First-principles data

Crystal  Case  Theory  Remark  Co-N distance in the transition state (breaking bond) [Å]  Magnitude of the transition state's imaginary frequency (rigid slab) [cm-1]  Net Bader charge on the adsorbate in the transition state [e]  Zero-point correction to the forward barrier [eV]
reaction Co(iPr-amd)2* → Co(iPr-amd)* + iPr-amd* on Si-terminated CoSi2(111) precovered with 5.4 Cl per nm²  1.49 nm² cell, iPr-amd: N,N'-diisopropylacetamidinate  rev-vdW-DF2  a lower path may have been missed  2.77  72  0.45  -0.04